Compound  Symmetry  Case  Functional  Remark  Result
In₂GaP₃  P3m1, #156  -  PBEsol  -  volume 23.6 Å³ per atom
Cd₅HgSe₄Te₂  P3m1, #156  uniaxial [112̄0] strain of +4.5%  HSE06  -  theoretical smallest direct gap 0.453 eV; energy relative to the unstrained cell 7.909 meV/atom; uniaxial stress, positive in tension 1.796 GPa
Co₃Ge  Pm3̄m, #221  -  r2SCAN+SOC  -  density of states within about 0.2 eV of the Fermi level 1.447 states/eV per atom; largest spin moment on one atom 1.679 μB; largest orbital moment on one atom, in size 0.103 μB
Nb3Ir  Pm-3n  +1% biaxial strain in the (001) plane  HSE06  -  density of states within about 0.2 eV of the Fermi level 0.394 states/eV per atom; energy relative to the unstrained cell 5.464 meV/atom; mean in-plane stress, positive in tension 5.125 GPa
AuCu₂SbS₄  I4̄2m, #121  uniaxial [001] strain of -1%  PBEsol  without LO-TO splitting  highest zone-center phonon 307 cm⁻¹
luzonite-type InGa₃As₄  -  -  PET-OMat-S+D3(BJ) (machine-learned potential)  -  formation energy -0.24 eV per atom
LaSH  P6₃/mmc, #194  -  PET-OMat-S (machine-learned potential)  -  volume 18.0 Å³ per atom
Ga2AlP2Bi  Imm2  -  HSE06  doubtful  theoretical smallest direct gap 0.804 eV
SrN₆  Fddd, #70  P = 2.5 GPa  AM05  -  volume 14.4 Å³ per atom
BaCdOTe  P6₃mc, #186  -  PBEsol  -  lowest optical phonon at the zone centre (negative if imaginary) 34.01 cm⁻¹; mean electronic relative permittivity 6.255; mean lattice thermal conductivity at 300 K 2.295 W/(m K); lattice thermal conductivity across the c axis at 300 K 2.823 W/(m K); lattice thermal conductivity along the c axis at 300 K 1.239 W/(m K); mean lattice thermal conductivity at 300 K with a single isotope of each element 2.312 W/(m K)
KIF₂  P6₃/mmc, #194  (101̄0) plane strained biaxially by +3%, remaining dimensions unchanged  LDA+SOC  without LO-TO splitting  highest zone-center phonon 465 cm⁻¹
TiPd  P4/mmm  -  mBEEF  -  theoretical band gap 0.00 eV
CaMg₂Ag₃  P4/mmm, #123  -  PBEsol  without LO-TO splitting  highest zone-center phonon 232 cm⁻¹
MgVGe  P4/nmm, #129  -  SevenNet-l3i5 (machine-learned potential)  -  lowest optical phonon at the zone centre (negative if imaginary) 86.63 cm⁻¹
ZrAgSn  P63mc  -  PBEsol  -  bulk modulus 112 GPa
LuRu₂  Fd3̄m, #227  -  SevenNet-l3i5 (machine-learned potential)  -  formation energy -0.39 eV per atom